We ran M06-HF on rhombohedral CsInO2 (R-3m) (at the lattice parameters of RbInO2) and found that its theoretical smallest direct gap is 11.19 eV.